La2NiO4 (No. 69); r2SCAN; calculated energy gap: 0.0 eV [observed: La2NiO4 (K2NiF4 type): band gap 4.0 eV (stoichiometric, insulating)]
Ti3MoSi8 (No. 21); PBE; DOS within ~0.4 eV of EF: 0.316 states/eV per atom
NbWMo (No. 63); PBE; lattice parameter a: 3.205 angstrom; b: 13.61 angstrom; cell parameter along the c axis: 4.555 angstrom; density: 12.47 g/cm3; ⟨dNN⟩: 2.743 angstrom; shortest interatomic contact: 2.722 angstrom
(010) Cu2Al5 surface (No. 2), 17.0 Å film; MACE-MPA-0 (machine-learned potential) (remark: doubtful); surface formation energy: 0.8 J m-2
Hg3Bi2S2Cl8 (No. 12), lead dopant on a bismuth site (Pb(Bi)), 16.7% Pb; rVV10; total spin magnetic moment of the cell: 0.997 Bohr magnetons; maximum site-projected spin moment: 0.107 Bohr magnetons
TiTaGe2Si2 (C2), In substituting for Si (10-fold site), 12.5% In; r2SCAN; lattice parameter a: 4.965 angstrom; b: 8.549 angstrom; cell parameter along the c axis: 5.033 angstrom; average distance from the dopant site to its 10 nearest neighbors: 2.833 angstrom; ΔV_atom/V_atom: 2.716 %
ZrMo2 Laves phase; r2SCAN; lattice parameter a: 7.597 angstrom [observed: a = 7.596 Å (C15)]
TiPt3 (No. 65), neutral vacant platinum site (Va(Pt)) (site 1 of 2), under -0.5% of biaxial strain in the (110) plane, 32-atom cell; PBEsol; DOS within ~0.4 eV of EF: 0.525 states/eV per atom